With DFT-r2SCAN, we obtain for tetragonal La2PdPt4Al3 [P-4m2] an absorptive part of the interband relative permittivity at 0.5 eV of 95, an absorptive part of the interband relative permittivity at 0.75 eV of 60, an absorptive part of the interband relative permittivity at 1 eV of 37, an absorptive part of the interband relative permittivity at 1.25 eV of 30, an absorptive part of the interband relative permittivity at 1.5 eV of 21 and an absorptive part of the interband relative permittivity at 2 eV of 15. With DFT-r2SCAN, we obtain for Zr3PtAl3Si2 [P-62m] an absorptive part of the interband relative permittivity at 3 eV of 19 and an absorptive part of the interband relative permittivity at 5 eV of 12. With DFT-r2SCAN, we obtain for trigonal NaCaNi [P-3m1] an absorptive part of the interband relative permittivity at 3 eV of 5.3 and an absorptive part of the interband relative permittivity at 5 eV of 1.6. Calculations on tetragonal Ti4MnPd [P4/mmm] with DFT-r2SCAN yield an absorptive part of the interband relative permittivity at 0.5 eV of 78, an absorptive part of the interband relative permittivity at 0.75 eV of 57, an absorptive part of the interband relative permittivity at 1 eV of 43, an absorptive part of the interband relative permittivity at 1.25 eV of 36, an absorptive part of the interband relative permittivity at 1.5 eV of 30 and an absorptive part of the interband relative permittivity at 2 eV of 20. With DFT-r2SCAN, we obtain for rhombohedral RhPt2Ag [R-3m] an absorptive part of the interband relative permittivity at 3 eV of 12 and an absorptive part of the interband relative permittivity at 5 eV of 4.7. Calculations on trigonal BaSrAu [P3m1] with r2SCAN+rVV10 yield an absorptive part of the interband relative permittivity at 3 eV of 1.6 and an absorptive part of the interband relative permittivity at 5 eV of 3.4. Calculations on monoclinic BaPt2GeSb [P21/m] with DFT-r2SCAN yield an absorptive part of the interband relative permittivity at 0.5 eV of 49, an absorptive part of the interband relative permittivity at 0.75 eV of 39, an absorptive part of the interband relative permittivity at 1 eV of 32, an absorptive part of the interband relative permittivity at 1.25 eV of 21, an absorptive part of the interband relative permittivity at 1.5 eV of 20 and an absorptive part of the interband relative permittivity at 2 eV of 11. Calculations on Mg3Rh2PdSn3 [P-62m] with DFT-r2SCAN yield an absorptive part of the interband relative permittivity at 3 eV of 15 and an absorptive part of the interband relative permittivity at 5 eV of 8.8. With DFT-r2SCAN, we obtain for tetragonal LaAu2ZnSi [I-4m2] an absorptive part of the interband relative permittivity at 3 eV of 11 and an absorptive part of the interband relative permittivity at 5 eV of 6.2. With DFT-r2SCAN, we obtain for monoclinic Ca2ScHfAs4 [P2/m] an absorptive part of the interband relative permittivity at 0.5 eV of 13, an absorptive part of the interband relative permittivity at 0.75 eV of 16, an absorptive part of the interband relative permittivity at 1 eV of 8.9, an absorptive part of the interband relative permittivity at 1.25 eV of 10, an absorptive part of the interband relative permittivity at 1.5 eV of 12 and an absorptive part of the interband relative permittivity at 2 eV of 10. Calculations on half-Heusler GdPtBi with r2SCAN+rVV10 yield an absorptive part of the interband relative permittivity at 3 eV of 12 and an absorptive part of the interband relative permittivity at 5 eV of 12. With DFT-r2SCAN, we obtain for orthorhombic EuGe2 [Cmmm] an absorptive part of the interband relative permittivity at 0.5 eV of 47, an absorptive part of the interband relative permittivity at 0.75 eV of 67, an absorptive part of the interband relative permittivity at 1 eV of 47, an absorptive part of the interband relative permittivity at 1.25 eV of 34, an absorptive part of the interband relative permittivity at 1.5 eV of 30 and an absorptive part of the interband relative permittivity at 2 eV of 15. With DFT-r2SCAN, we obtain for orthorhombic Y3Mg9Ag2 [Immm] an absorptive part of the interband relative permittivity at 3 eV of 8.8 and an absorptive part of the interband relative permittivity at 5 eV of 3.6. Calculations on hexagonal Mg4Rh2GeSi [P-6m2] with DFT-r2SCAN yield an absorptive part of the interband relative permittivity at 3 eV of 9.5 and an absorptive part of the interband relative permittivity at 5 eV of 6.8. With DFT-r2SCAN, we obtain for monoclinic Ba2AuIn [P21/m] an absorptive part of the interband relative permittivity at 3 eV of 6.4 and an absorptive part of the interband relative permittivity at 5 eV of 5.0. With DFT-r2SCAN, we obtain for orthorhombic TaVMo14 [Cmmm] an absorptive part of the interband relative permittivity at 3 eV of 23 and an absorptive part of the interband relative permittivity at 5 eV of 19. Calculations on monoclinic Sc3Co2Si4 [C2/m] with DFT-r2SCAN yield an absorptive part of the interband relative permittivity at 3 eV of 12 and an absorptive part of the interband relative permittivity at 5 eV of 9.8. With DFT-r2SCAN, we obtain for hexagonal YPdGa [P-62m] an absorptive part of the interband relative permittivity at 3 eV of 11 and an absorptive part of the interband relative permittivity at 5 eV of 6.8. Calculations on MnCuZnGa [F-43m] with DFT-r2SCAN yield an absorptive part of the interband relative permittivity at 0.5 eV of 28, an absorptive part of the interband relative permittivity at 0.75 eV of 17, an absorptive part of the interband relative permittivity at 1 eV of 12, an absorptive part of the interband relative permittivity at 1.25 eV of 10, an absorptive part of the interband relative permittivity at 1.5 eV of 11 and an absorptive part of the interband relative permittivity at 2 eV of 14. Calculations on ScHfZn4 [Pmmm] with DFT-r2SCAN yield an absorptive part of the interband relative permittivity at 3 eV of 9.5 and an absorptive part of the interband relative permittivity at 5 eV of 10. With DFT-r2SCAN, we obtain for rhombohedral Tb2PtAl6Si4 [R-3m] an absorptive part of the interband relative permittivity at 0.5 eV of 15, an absorptive part of the interband relative permittivity at 0.75 eV of 17, an absorptive part of the interband relative permittivity at 1 eV of 21, an absorptive part of the interband relative permittivity at 1.25 eV of 18, an absorptive part of the interband relative permittivity at 1.5 eV of 17 and an absorptive part of the interband relative permittivity at 2 eV of 25. Calculations on tetragonal RhAgZn2 [P4/mmm] with DFT-r2SCAN yield an absorptive part of the interband relative permittivity at 3 eV of 7.1 and an absorptive part of the interband relative permittivity at 5 eV of 6.2. With DFT-r2SCAN, we obtain for tetragonal ZrCrSi [I4/mmm] an absorptive part of the interband relative permittivity at 0.5 eV of 34, an absorptive part of the interband relative permittivity at 0.75 eV of 35, an absorptive part of the interband relative permittivity at 1 eV of 29, an absorptive part of the interband relative permittivity at 1.25 eV of 27, an absorptive part of the interband relative permittivity at 1.5 eV of 24 and an absorptive part of the interband relative permittivity at 2 eV of 20. Calculations on tetragonal Ta5W4Au [P4/mmm] with DFT-r2SCAN yield an absorptive part of the interband relative permittivity at 0.5 eV of 85, an absorptive part of the interband relative permittivity at 0.75 eV of 61, an absorptive part of the interband relative permittivity at 1 eV of 48, an absorptive part of the interband relative permittivity at 1.25 eV of 44, an absorptive part of the interband relative permittivity at 1.5 eV of 26 and an absorptive part of the interband relative permittivity at 2 eV of 22. Calculations on rhombohedral La2MgPt6B [R-3m] with DFT-r2SCAN yield an absorptive part of the interband relative permittivity at 3 eV of 14 and an absorptive part of the interband relative permittivity at 5 eV of 8.9. With DFT-r2SCAN, we obtain for tetragonal SrNiRhAs2 [I-4m2] an absorptive part of the interband relative permittivity at 3 eV of 8.1 and an absorptive part of the interband relative permittivity at 5 eV of 6.6. Calculations on tetragonal V2Ru3In [P4/mmm] with DFT-r2SCAN yield an absorptive part of the interband relative permittivity at 0.5 eV of 36, an absorptive part of the interband relative permittivity at 0.75 eV of 25, an absorptive part of the interband relative permittivity at 1 eV of 30, an absorptive part of the interband relative permittivity at 1.25 eV of 40, an absorptive part of the interband relative permittivity at 1.5 eV of 44 and an absorptive part of the interband relative permittivity at 2 eV of 38. Calculations on tetragonal LaIrPdSi2 [I-4m2] with DFT-r2SCAN yield an absorptive part of the interband relative permittivity at 3 eV of 8.3 and an absorptive part of the interband relative permittivity at 5 eV of 8.4. Calculations on tetragonal Sr2Pd4GeAs3 [P-4m2] with DFT-r2SCAN yield an absorptive part of the interband relative permittivity at 3 eV of 4.1 and an absorptive part of the interband relative permittivity at 5 eV of 6.4. Calculations on Sr2Ag4InAl3 [P-4m2] with DFT-r2SCAN yield an absorptive part of the interband relative permittivity at 3 eV of 3.7 and an absorptive part of the interband relative permittivity at 5 eV of 4.1. With DFT-r2SCAN, we obtain for tetragonal La5Au3Al17 [I4mm] an absorptive part of the interband relative permittivity at 0.5 eV of 88, an absorptive part of the interband relative permittivity at 0.75 eV of 67, an absorptive part of the interband relative permittivity at 1 eV of 52, an absorptive part of the interband relative permittivity at 1.25 eV of 36, an absorptive part of the interband relative permittivity at 1.5 eV of 28 and an absorptive part of the interband relative permittivity at 2 eV of 25. Calculations on tetragonal CaRh2GaSn [P4/nmm] with DFT-r2SCAN yield an absorptive part of the interband relative permittivity at 3 eV of 9.2 and an absorptive part of the interband relative permittivity at 5 eV of 5.1.